Crystal, Symmetry, Method, Energy separation to the next valence band of the same spin [eV]
Ba2FeRuO6, Fm-3m, r²SCAN+U, 0.04
BaSrMnSe3, Cmcm, r²SCAN+rVV10, 0.00
GdHBr₂, "P6₃/mmc, #194", r²SCAN+rVV10, 0.22
thallium manganese indium bromide Tl₃MnIn₃Br₈, "R-3m, #166", r²SCAN+U+rVV10, 0.00
potassium calcium iridium oxide K₂Ca₂IrO₆, "C2/m, #12", r²SCAN, 0.00
FrZnCmTe3, Cmcm, r²SCAN+rVV10, 0.00
manganese scandium indium bromide MnScInBr₆, "P312, #149", r²SCAN+U+rVV10, 0.54
rubidium sodium cobalt fluoride Rb₂NaCoF₆, "Immm, #71", r²SCAN+U, 0.02
bismuth iron chromium oxide Bi₃FeCr₂O₁₂, "C2/c, #15", r²SCAN+U, 0.01
potassium manganese gold sulfide KMnAuS₂, "Cmme, #67", r²SCAN+rVV10, 0.70
Eu₂Be₂GeO₇, "P-42₁m, #113", r²SCAN, 0.00
CaNi2RuO6, R3, r²SCAN+U, 0.05